First-principles data

| crystal | system | theory | remark | log10 of the W(110)/Si<sub>3</sub>N<sub>4</sub> uptake rate ratio at 150 °C | log10 of the W(110)/Si<sub>3</sub>N<sub>4</sub> uptake rate ratio at 250 °C | log10 of the W(110)/Si<sub>3</sub>N<sub>4</sub> uptake rate ratio at 350 °C |
|---|---|---|---|---|---|---|
| bare W(110) versus amorphous Si<sub>3</sub>N<sub>4</sub> with 4.3 NH<sub>2</sub> and 4.3 NH per nm² | initial uptake of tetraisopropoxohafnium after the inhibitor bis(dimethylamino)dimethylsilane (100 Pa; a layer with a one-molecule gap in each cell wherever it stays), gas-phase precursor at a pressure of 10 Pa | transition-state theory on r2SCAN+rVV10 (no better than guessing on published processes) | this method missed its lab check on sticking probabilities; first steps on ideal surfaces, not a film's selectivity; one patch of a glass that a learned potential made; the slab has a lower form; this approach missed its lab check on selectivity; uptake on W(110) may be too high | 0.0 | 0.0 | 0.5 |